formula	space group	method	me* [m0]
Li2Be2PAs	P-6m2	r²SCAN	0.31